Computed values

- body-centered tetragonal In(101) on a rhombohedral Bi$_2$Te$_3$(0001) substrate: r²SCAN+rVV10 (remark: this method failed a lab check: work of separation) work of separation 0.428 J/m²